1. La3Ga5O12 (lanthanum gallium oxide) (Ia-3d): HSE calculated smallest direct band-gap energy Eg,dir 4.77 eV, calculated density 6.28 g/cm3, formation energy ΔEcp relative to the most competing phases -10 meV per atom
2. RbGaI3 (rubidium gallium iodide) (P21/c), (011) facet: r²SCAN surface energy σ 0.06 J m-2
3. Mg2Si5N8 (Cc): r²SCAN calculated density 2.97 g/cm3, formation energy ΔEcp relative to the most competing phases 56 meV per atom, energy of cohesion 5.61 eV atom⁻¹
4. GdCu2In (Fm-3m): r²SCAN formation energy -0.32 eV atom⁻¹
5. Sm2MgGe2 (samarium magnesium germanide) (P4/mbm): r²SCAN hyperbolic bandwidth 0.00 eV, CIE 1976 a,b chroma 1, L* value 74, a* (redness/greenness) -1, yellowness (b*) 0.0, lowest of the three principal plasma energies 2.25 eV
6. YZrNi2 intermetallic (Amm2): r²SCAN calculated density 6.83 g/cm3, formation energy ΔEcp relative to the most competing phases 52 meV per atom, energy of cohesion 5.13 eV atom⁻¹, DOS at EF 0.74 per eV per atom
7. clinopyroxene-type LiVO3: r2SCAN+U (remark: without LO-TO splitting) highest phonon wavenumber at q = 0 (without LO–TO splitting) 1007 cm^-1
8. Ag2PSe4 (I-42m): r²SCAN calculated electronic band gap 0.00 eV
9. LiGe3SbTe5 (Cm), (010) facet: r²SCAN surface energy σ 0.35 J m-2
10. LaY3Se6 (lanthanum yttrium selenide) (P21/m): r2SCAN+rVV10 B0 66 GPa
11. Fe2TiSi (iron titanium silicide) (Fm-3m): Meep, on r2SCAN+rVV10 with the gap of HSE06 polarization extinction ratio (PER) of the wire grid at 193 nm 22.6 dB, optical transmission through the wire-grid polarizer (WGP) at 193 nm 41 %
12. Ba3TaP3O (Pnma): perturbation theory (r2SCAN) ε_inf specified in the AMSET settings 6.3